DFT results

NiPdZn2As2 (P-4m2) / LDA (remark: doubtful: the cell and its end members may not have kept one structure) / formation energy referenced to the F-43m phases of NiZnAs and PdZnAs -4.416 meV per atom
NiPd3Zn4As4 (No. 215) / PBEsol (remark: doubtful) / formation energy referenced to the F-43m phases of NiZnAs and PdZnAs -4.755 meV per atom